Computed values

formula & space group & theory & remark & result \\
\hline
PdAuSn4 & #123 & HSE & without LO-TO splitting & highest Γ-point phonon frequency 159 cm-1 \\
ordered Cs3Au2Br0.5Cl0.5 & #139 & PBEsol+D3(BJ) & - & mean atomic volume 33.4 Å3/atom \\